## HgAl4O7 (C2/c), (111) slab
r²SCAN results
surface formation energy: 1.28 J/m2

## Pm2Cd3F12 (P-3), (0001) slab
r²SCAN+rVV10 results
surface formation energy: 0.77 J/m2

## CdThSe3 (Cmcm), (011) surface
r²SCAN+rVV10 results
surface formation energy: 0.70 J/m2

## dihafnium nitride (Hf2N) (Pnnm), (121) slab
r²SCAN results
surface formation energy: 2.44 J/m2

## KHf4Ta2N9 (C2/m), (001) slab
r²SCAN results
surface formation energy: 0.29 J/m2

## Ca3MgZrO6 (R-3c), (21-31) slab
r²SCAN results
surface formation energy: 1.04 J/m2

## nickel diphosphide (NiP2) (Pnnm), (101) slab, ISPIN = 1
r²SCAN results
surface formation energy: 0.93 J/m2

## La2TaVO6 (P2_1/c), (010) slab
r²SCAN results
surface formation energy: 0.92 J/m2

## LiNi2Al (Fm-3m), (110) surface
r²SCAN results
surface formation energy: 1.62 J/m2

## TiGe2 (Cmcm), (111) surface
r²SCAN results
surface formation energy: 1.15 J/m2

## Pt2Si (I4/mmm), (213) surface
r²SCAN+rVV10 results
surface formation energy: 1.84 J/m2

## Sr2MgSbO5F (Pc), (101) surface
r²SCAN results
surface formation energy: 1.24 J/m2